Computed values

isolated HfO$_2$(101) slab of 8 cation layers cleaved from the bulk polar orthorhombic Pmn21 phase, indexed with a = 3.4 Å, b = 5.1 Å, c = 3.8 Å, no adsorbates, positive and negative faces defined by the polarization of the unrelaxed slab / r2SCAN+rVV10 (remark: not checked against measurements; the film left that phase as it relaxed, and what it became depends on the search) / average Bader charge per cation in cation layer 1 from the P+ surface: 2.58 e / average Bader charge per cation in cation layer 2 from the P+ surface: 2.64 e / average Bader charge per cation in cation layer 3 from the P+ surface: 2.65 e / average Bader charge per cation in cation layer 4 from the P+ surface: 2.65 e / average Bader charge per cation in cation layer 5 from the P+ surface: 2.66 e / average Bader charge per cation in cation layer 6 from the P+ surface: 2.66 e
free-standing Hf$_{0.5}$Zr$_{0.5}$O$_2$ slab (parent phase: monoclinic P21/c, orientation: (010), cation layers: 2), Hf and Zr ordered on alternating planes, unpassivated / r2SCAN+rVV10 (remark: not checked against measurements; it may have no barrier to the lower form; only metastable) / mean Bader charge of the cations in cation layer 1 from the higher-vacuum-level face: 2.58 e / mean Bader charge of the cations in cation layer 2 from the higher-vacuum-level face: 2.55 e
vacuum-separated ZrO$_2$ (111) slab containing 10 cation planes and constructed from the non-centrosymmetric orthorhombic structure (space group Pca2_1), bare slab, polar direction along c / r2SCAN+rVV10 (remark: not checked against measurements) / average Bader charge per cation in cation layer 1 from the P+ surface: 2.64 e / average Bader charge per cation in cation layer 2 from the P+ surface: 2.68 e / average Bader charge per cation in cation layer 3 from the P+ surface: 2.68 e / average Bader charge per cation in cation layer 4 from the P+ surface: 2.68 e / average Bader charge per cation in cation layer 5 from the P+ surface: 2.68 e / average Bader charge per cation in cation layer 6 from the P+ surface: 2.68 e